DFT results

- lone tantalum (Ta) atom on free-standing pristine monolayer 1H-MoS2, lattice stretched 6% in both in-plane directions: r²SCAN+rVV10 (remark: not checked against measurements; the top is a crossing of two electronic states) energy barrier for passing through the monolayer from its lowest-energy site 1.74 eV
- Hf single atom + V_S(top) in free-standing 1T-TiS2 monolayer: r²SCAN+rVV10 (remark: not checked against measurements; the atom pulls one of the sheet's from its place) energy barrier for passing through the monolayer from its lowest-energy site 1.24 eV